Simulation summary

At the SevenNet-l3i5 (machine-learned potential) level, orthorhombic Cu2Ga2HfSnO8 (Imm2) shows a mean atomic volume of 11.9 A^3/atom.